Formula; Symmetry; Case; Theory; Remark; Result
Rh in place of one Ni atom 0.7 Å below the Ni-terminated δ-Ni2Si(100) surface; -; axes b < a < c; RPBE on rescaled rev-vdW-DF2 geometries; "the same calculation in rev-vdW-DF2 missed its lab check on pure metals; the clean slab may be magnetic"; ΔE for host + Rh(s) → host with Rh replacing one Ni + Ni(s, ferromagnetic) -0.25 eV
α-Al2O3; R-3c; F on O's site next to Ge on Al's site, charge +1, spin 1/2, about C1 symmetry, nucleus: Ge with 5 O at 1.88 to 2.13 Å, part of the defect and with the most spin; PBEsol on HSE06 geometries; "this charge is never the stable one; the isotropic part lacks core polarization"; "a_iso(⁷³Ge) -1171 MHz; uniaxial part (A∥ − A_iso)/2 of the Ge-73 hyperfine tensor -9.80 MHz"
surface decomposition of MoO2(acac)2* to MoO(acac)2* + O* on Mo(110) bearing 24.0 B adatoms per nm²; -; 1.75 nm² cell, acac: acetylacetonate; harmonic transition-state theory on r²SCAN+rVV10//rev-vdW-DF2; "the same calculation in rev-vdW-DF2 missed its lab check on clean surfaces' barriers; the barrier may be too high, as the path starts above the reactants' lowest state; the search may have missed a lower arrangement of the layer; may be too fast, as any rise to the separated fragments isn't counted"; log10 of the reactive sticking probability at 300 °C 0.0
amorphous In-Ga-Zn oxide (In:Ga:Zn = 3:2:1); -; "O atom (bonded to 3 In; 3.49 Å from the defect) at interstitial H (charge -1; as a hydroxyl; nearest metals Ga at 2.4 Å, Ga at 2.5 Å, In at 2.6 Å, In at 2.9 Å and Ga at 3.3 Å)"; r2SCAN; "such values missed their lab check; a learned potential made the glass; metals trap two of the electrons, and in HSE06 such forms are almost never as stable as charge +1"; "NQCC C_Q for ¹⁷O 5.95 MHz; quadrupolar asymmetry parameter ηQ 0.18"
monoclinic HfO2; -; Sr–W defect pair (Sr(Hf)–W(Hf)), charge +1, spin 1/2, about C1 symmetry, nucleus: O with 2 Hf at 2.03 to 2.08 Å, 1 O at 2.07 Å and 1 Sr at 2.37 Å, with the most spin; HSE06; this charge is never the stable one; "¹⁷O A_iso -56.8 MHz; ¹⁷O anisotropic hfi parameter (A∥ − a)/2 -86.7 MHz; e²qQ/h for ¹⁷O -8.40 MHz; electric field gradient asymmetry parameter 0.29; Voronoi atomic spin population ρ 0.529 electrons; s-orbital spin population in the atom's PAW sphere 0.011 electrons"
A-type La2O3; -; C dopant on an O site (C(O)), spin magnetic moments of 1 and 2 μB in charge states +3 and +2, respectively, metastable in charge state +2; DD-r²SCAN; "one charge is never the lowest (negative U); such values missed their lab check"; "lattice relaxation energy in charge state +3, starting from the relaxed structure of charge state +2 1.19 eV; HR factor, q = +3, starting at the q = +2 geometry 51; effective phonon energy at charge +3, +3/+2 configuration coordinate 19 meV; lattice relaxation energy in charge state +2, starting from the relaxed structure of charge state +3 1.18 eV; HR factor, q = +2, starting at the q = +3 geometry 51; effective phonon energy at charge +2, +3/+2 configuration coordinate 19 meV"
OH-terminated α-cristobalite SiO2(101) bearing 4.9 single Si–OH groups per square nanometer; -; "surface O atom (bonded to Si, and to Fe of the adsorbate; 0.3 Å below the adsorbate-free surface's top heavy atom) beside the adsorbed product of the step O-Fe(C5H5)* + HCOOH → O-Fe(O2CH)* + CpH (earlier: FeCp2 binds at O-H and loses Cp as CpH), θ = 0.61 nm⁻²"; r²SCAN on r²SCAN+rVV10 geometries; the product may have lower forms; Bader charge on O in the ground state -1.47 e
MgZn7Se8; F-43m; Pb on Zn's site, an ordered alloy, on the 4b site with 4 Se neighbours at a mean 2.47 Å, with the pure elements as reservoirs; r²SCAN with HSE06 band edges; not checked against measurements; "defect formation energy with EF halfway between the VBM and CBM 1.65 eV; ground-state defect charge for EF − EV = Eg/2 0.00 e"
the reaction cyclo[C(CH3)(SiI2)CHCHCHCH]* → (MeCp)* + SiI2* on Si-terminated ZrSi2(021) (axes c < a < b); -; -; r²SCAN+rVV10//rev-vdW-DF2; not checked against measurements; energy change of the surface reaction, each species adsorbed on its own -0.82 eV
monoclinic ZrO2(-111) hydroxylated to 4.5 bridged OH groups/nm²; -; "N atom (in C12H29N3Ta; bonded to C and Ta, and to Zr of the surface) of the adsorbed product of the step O-H* + Ta(NtBu)(NEt2)3 → O-Ta(NtBu)(NEt2)2* + HNEt2, θ = 0.75 nm⁻²"; PBEsol ΔSCF on r²SCAN+rVV10 geometries; "not checked against measurements; the product may have lower forms"; core-level N 1s binding-energy shift (relative to N bonded to C and Ta in gaseous Ta(NtBu)(NEt2)3) -0.63 eV
the reaction NiCl2* + Si(CH3)3* → NiCl* + SiCl(CH3)3* on Ni(111); -; -; rev-vdW-DF2; this method puts whole depositions too far uphill; energy change of the surface reaction, each species adsorbed on its own 0.88 eV
reconstructed clean C54-TiSi2(001) after adsorption of 0.6 I per nm²; -; reaction I(g) → I(surface), cell area 1.57 nm²; RPBE//r²SCAN+rVV10; not checked against measurements; mean differential reaction energy over the range from zero to this coverage -2.39 eV
amorphous In-Zn mixed oxide with a molar In-to-Zn ratio of 2:1; -; O atom (neighbours Zn at 1.93 Å (which has 4 O), Zn at 1.96 Å (5 O), In at 2.01 Å (5 O), Zn at 2.07 Å (5 O)), quenched structure 2, no defects, broadening of 1 eV, energy axis shifted so the ZnO peak matches experiment; r²SCAN with half a core hole; "not checked against measurements; a learned potential made the glass"; "oxygen K-edge photoabsorption cross section at peak 1 of 3 0.93 Mb; O K-edge XAS peak cross-section (peak 2 of 3) 0.96 Mb; peak absorption cross section σ_peak at the oxygen K edge (3rd peak out of 3) 0.51 Mb"
amorphous Ga-Zn mixed oxide with a molar Ga-to-Zn ratio of 1:5; -; "O atom (bonded to 1 Ga and 3 Zn; 3.27 Å from the defect) at an O vacancy (charge 0; the missing O was bonded to 1 Ga and 3 Zn; nearest metals Zn at 1.4 Å, Zn at 1.8 Å, Zn at 1.9 Å, Ga at 3.0 Å and Zn at 3.4 Å)"; r2SCAN; "such values missed their lab check; a learned potential made the glass; includes a lasting rearrangement of the glass"; "NQCC C_Q for ¹⁷O -1.12 MHz; quadrupolar asymmetry parameter ηQ 0.78"
transition state 3 in the aqueous-phase Si–O scission of the SiO2 model cluster Si(OH)2F-OSi(OH)3 by HF; -; "1 further explicit water, etchant at 1 mol/L, associative path; at this point: 2 H transfers"; ωB97M-V/SMD//B3LYP-D4; -; "Si(central)–O(leaving) Wiberg index 0.47; intrinsic atomic orbital partial charge on the central silicon atom 1.97 e; IAO-derived partial atomic charge on the O being displaced -0.96 e"
perovskite-type PbTiO3 in which zirconium replaces 2 of the titanium atoms in 8 formula units; -; one special quasirandom structure relaxed to zero stress, space group P4mm, pseudocubic a ≤ b ≤ c; LDA; "the same calculation in PBEsol on the r2SCAN+rVV10 structure missed its lab check; functionals give different forms of the perovskite cell"; "optical relative permittivity parallel to a 7.04; ε∞ (E ∥ b) 7.04; ε^∞_cc 6.58"
amorphous InGaZnO4; -; one N2 molecule, at one cell's lowest site, centred 1.2 Å from the nearest atom of the undisturbed glass, closest contact N to O 2.57 Å; r²SCAN+rVV10; "not checked against measurements; a learned potential made the glass; bonds of the glass change"; "solution energy E_sol (gas-phase reference, negative = bound) 1.12 eV; zero-point vibrational energy (ZPVE) correction to the solution energy 0.07 eV"
Si(111) with one H on each top Si atom; -; "etch step (*Si)SiI3 + I(g) → *Si• + SiI4(g) (I• breaking the last Si-Si back bond; once the site has reacted with 2 HI), cell area 1.15 nm²"; rev-vdW-DF2//r²SCAN+rVV10; "r2SCAN+rVV10 missed its lab check on barriers; its electronic state is in doubt; other bonds change too; semilocal DFT tends to lower or remove radicals' barriers; the path was followed in a higher electronic state"; "intrinsic barrier from the adsorbed state 1.01 eV; barrier for the reverse step, starting from the adsorbed products 2.22 eV"
interstitial hydrogen near the interface of SiO2 with Si0.75Ge0.25(001) pseudomorphically strained to Si; -; 0.6 Å from interface 1 in a-SiO2, bonded to 1 Si for q = +1 and to 1 Si for q = -1; HSE06; "one site in one model; one charge is only metastable; includes a wider rearrangement of the stack; its rebonding leaves an atom further out short of a bond; this method missed its lab check"; "ε(0/-1) − E_VBM, Si0.75Ge0.25 0.96 eV; thermodynamic transition level (0/-1), energy below the conduction band edge of Si0.75Ge0.25 -0.04 eV; E(0/-1) − EV, with EV of amorphous SiO2 4.74 eV; (0/-1) charge transition level below the CBM of amorphous SiO2 2.73 eV"
hexagonal ZnO (P63mc) with Ce substituting for 2.78% of the Zn atoms (1.2×10²¹ cm⁻³); -; neutral dopants repeated periodically, r2SCAN lattice constants of the undoped host, site symmetry m (Cs), SOC neglected; LAK on r²SCAN geometries; "not checked against measurements; another form is close in energy, and other methods may prefer it"; "mean energy of the lowest majority-spin Ce f level in the conduction band (above the valence band edge) 2.54 eV; bottom of the lowest majority-spin Ce f level in the conduction band (above the valence band edge) 2.45 eV; top of the lowest majority-spin Ce f level in the conduction band (above the valence band edge) 2.59 eV; filling of the lowest majority-spin Ce f level in the conduction band 99 %; share on Ce of the lowest majority-spin Ce f level in the conduction band 89 %"
amorphous Ga2O3; -; "O atom (bonded to 3 Ga; 3.94 Å from the defect) at interstitial H (charge -1; as a hydroxyl; nearest metals Ga at 2.4 Å, Ga at 2.6 Å, Ga at 3.0 Å, Ga at 3.4 Å and Ga at 3.4 Å)"; HSE06 on r²SCAN geometries; "such values missed their lab check; a learned potential made the glass; metals trap two of the electrons; includes a lasting rearrangement of the glass"; NQCC C_Q for ¹⁷O 6.89 MHz
single Cu adatom on Ta(110) with Bi in a quarter of its top layer; -; -; r²SCAN+rVV10; "the adatom is metastable, as it's lower once it enters or rearranges the surface; probably depends on the cell's size; the added element's arrangement is assumed"; "nearest-neighbor Ta distance at the lowest-energy site 2.56 angstrom; vertical distance above the outermost atom of the clean surface, at the minimum-energy site 1.01 angstrom; Bader charge in the ground-state adsorption site -0.42 e; adatom spin moment magnitude (Hirshfeld) at the preferred adsorption site 0.00 μB"
substitutional Ir replacing one Si atom in the outermost plane of the Si-terminated hexagonal MoSi2(10-11) surface; -; -; rev-vdW-DF2; "this method missed its lab check on pure metals; metastable, as a structure with a displaced host atom lies lower"; "ΔE_sub (Ir from Ir(s), Si to Si(s)) 1.50 eV; seg. energy (ref. like site at depth 4.5 Å, negative favors this site) -0.26 eV"
amorphous Ga-Zn oxide (Ga:Zn = 5:1); -; "O atom (bonded to 3 Ga and 1 Zn; 3.70 Å from the defect) at interstitial H (charge -1; as H on metal; nearest metals Ga at 1.5 Å, Ga at 2.4 Å, Ga at 2.6 Å, Ga at 3.0 Å and Ga at 3.1 Å)"; LAK on r²SCAN geometries; "such values missed their lab check; a learned potential made the glass; usually not the lowest form at this charge"; NQCC C_Q for ¹⁷O 3.30 MHz
amorphous In-Ga mixed oxide with a molar In-to-Ga ratio of 1:5; -; "In atom (neighbours O at 2.07, 2.09, 2.16, 2.26, 2.27 and 2.36 Å; nearest metal Ga at 2.91 Å), quenched structure 3, no defects"; r²SCAN ΔSCF; "not checked against measurements; a learned potential made the glass"; In 3d chemical shift in binding energy, referenced to the average of all In sites in the defect-free film -0.12 eV
a regular Ge-Ge bond with added 2 F near the interface of GeO2 on Ge(001); -; 1.1 Å into the Ge from interface 1; TASK; "one site in one model; one charge is only metastable; includes a wider rearrangement of the stack; the same calculation in HSE06 missed its lab check"; "+2/+1 CTL with respect to the VBM of Ge -0.17 eV; +2/0 CTL with respect to the VBM of Ge -0.79 eV; +1/0 CTL with respect to the VBM of Ge -1.41 eV"
surface reaction AlH(CH3)2(ads) → Al(CH3)2(ads) + H(ads) on Al/Co-terminated CoAl(110) initially covered with 6.6 Cl adatoms per nm²; -; A = 0.91 nm²; harmonic transition-state theory on rev-vdW-DF2; this method missed its lab check on clean surfaces' barriers; "base-10 logarithm of the forward reaction rate constant in s⁻¹ at 200 °C 11.1; base-10 logarithm of the forward reaction rate constant in s⁻¹ at 300 °C 11.5; base-10 logarithm of the forward reaction rate constant in s⁻¹ at 400 °C 11.7; log10 of the reverse rate coefficient in s⁻¹ per surface site at 300 °C, for unit coverages of the reacting species 8.9; base-10 logarithm of the reaction probability per incident gas molecule at 300 °C, if not blocked by the layer 0.0"
N_O near the a-Al2O3/a-InGaZn4O7 interface; -; site in the amorphous InGaZn4O7 film, 1.0 Å off interface 1, bonds to 1 aluminum, 2 gallium and 1 zinc; HSE06; "one site in one model; a metastable level; this method missed its lab check"; "vertical transition level relative to the a-InGaZn4O7 valence band maximum, q = 0 → -1 2.50 eV; relaxation energy after the vertical transition from charge 0 to -1 1.25 eV; vertical transition level relative to the a-InGaZn4O7 valence band maximum, q = -1 → 0 0.19 eV; relaxation energy after the vertical transition from charge -1 to 0 1.06 eV; ΔQ between the relaxed geometries of charge states 0 and -1 4.4 amu^½ Å"
lone HF molecule on free-standing 2D h-BN with an 16-atom vacancy of four rings in a pyrene arrangement, the pore rim of 10 atoms each carrying one H; -; saddle-point configuration for permeation, upper denotes one of the optimized defect's two different faces; r²SCAN+rVV10; -; "harmonic frequency of the adsorbate's highest mode (frozen substrate) 4000 1/cm; wavenumber of the guest's 2nd highest vibration in the harmonic approximation (sheet immobilised) 307 1/cm; 3rd highest guest harmonic frequency in the rigid-membrane approximation 162 1/cm"
F-doped amorphous Ga-Zn-O (one F_O, Ga:Zn = 1:1); -; O site, d(Ga–O) = 1.85, 1.86, 1.87 Å in the defect-free cell; HSE06 (relaxed in HSE06); "a learned potential made the glass; not checked against measurements; one site in one model"; "O vacancy filling energy relative to ½F2 (q = 0 empty, q = +1 filled, EF at the CBM, negative if exothermic) -3.57 eV; O vacancy filling energy relative to ½F2 (q = +2 empty, q = +1 filled, EF at the CBM, negative if exothermic) -5.44 eV"
InSb:Ca (F-43m, N_Ca = 4.5×10²⁰ cm⁻³, 3.12% of In sites); -; neutral dopant repeated periodically, cell clamped at the dopant-free r2SCAN+rVV10 lattice, SO coupling ignored; TASK on r²SCAN geometries; not checked against measurements; computed intrinsic band gap of the host material 0.403 eV
a-In–Ga–Zn–O with cation ratio In:Ga:Zn = 2:3:1; -; O atom (bonded to 3 In and 1 Zn at 2.04 to 2.31 Å), quenched structure 4, no defects; r2SCAN; "such values missed their lab check; a learned potential made the glass"; "NQCC C_Q for ¹⁷O -3.88 MHz; quadrupolar asymmetry parameter ηQ 0.23"